{"compound": "monoclinic InAl₄PAs₄(010)", "space_group": "Cm, #8", "system": "film thickness 4.0 Å", "method": "DFT (PBEsol)", "surface energy [J/m2]": 0.64}